Computed values

Q: What does HSE06 on r2SCAN geometries give for an In atom (bonded to 6 O; 3.26 Å from the defect) at an O vacancy with one H 2.8 Å away (charge -1; as H on metal; the missing O was bonded to 3 In; the metals nearest to the vacant site are In at 1.5 Å, In at 1.9 Å, In at 2.3 Å, In at 2.8 Å and In at 3.4 Å) in amorphous In-Zn oxide (In:Zn = 5:1) (remark: such values missed their lab check, which had only other elements; a learned potential made the glass; metals trap two of the electrons, and in HSE06 such forms are almost never as stable as charge +1)?
A: The ¹¹⁵In C_Q is 220 MHz.